{"formula": "HfZrO4", "sg": "P-1", "case": "Sr on Zr's site, an ordered alloy", "xc": "r2SCAN", "d_min(Sr–O), q = 0 [Å]": 2.28, "off-centre displacement of the Sr atom at charge 0 [Å]": 0.19, "d_min(Sr–O), q = -1 [Å]": 2.28, "off-centre displacement of the Sr atom at charge -1 [Å]": 0.16}